Simulation summary

CH3CH2I* on CH2CHCH2-precovered Rh(111), 3.0 CH2CHCH2 nm⁻², 1.01 nm² cell by rev-vdW-DF2 -> closest I(ads)–Rh(surf) contact 2.66 angstrom, adsorbate C–H bond length 1.10 angstrom, intramolecular C–C bond length of the adsorbed species 1.50 angstrom, adsorbate C–I bond length 2.32 angstrom